Computed values

Calculations on orthorhombic Ag₂O₃ (010) contacted by cubic TaIr₃ (100) with r2SCAN+rVV10 with HSE06 band edges (remark: this method failed a lab check: a barrier's change between two metals on one substrate) yield an electron barrier of 0.30 eV and a hole barrier of 1.40 eV.
With r2SCAN+rVV10 with HSE06 band edges, we obtain for 1L WS₂/As (0001) (remark: this method failed a lab check: a barrier's change between two contacts, against spectra) an electron barrier of 0.614 eV and a hole barrier of 1.452 eV.
With r2SCAN+rVV10 with HSE06 band edges, we obtain for cubic YNiSb (100) contacted by hexagonal TaSi₂ (101̄0) (remark: this method failed a lab check: a barrier's change between two metals on one substrate) an electron barrier of 0.14 eV and a hole barrier of 0.26 eV.
With r2SCAN with HSE06 band edges, we obtain for the RuSb/6H-SiC (0001̄) interface (remark: this method failed its lab check) an electron barrier of 1.20 eV and a hole barrier of 1.71 eV.
With r2SCAN+rVV10 with HSE06 band edges, we obtain for Ag(001) on KCl(110) (rock salt structure) an electron barrier of 2.57 eV.
With r2SCAN+rVV10 with HSE06 band edges, we obtain for orthorhombic Sb₂Se₃ (100) contacted by cubic Pd (100) (remark: this method failed a lab check: a barrier's change between two metals on one substrate) an electron barrier of 1.04 eV and a hole barrier of 0.30 eV.
Calculations on Pm-3m ScAl3(100) on P-3m1 SrMg2N2(10-11) with r2SCAN+rVV10 with HSE06 band edges (remark: this method failed a lab check: a barrier's change between two metals on one substrate) yield an electron barrier of 1.79 eV and a hole barrier of 1.15 eV.
With r2SCAN with HSE06 band edges, we obtain for the ZrPd₃/diamond (001) interface (remark: this method failed its lab check) an electron barrier of 4.49 eV and a hole barrier of 0.81 eV.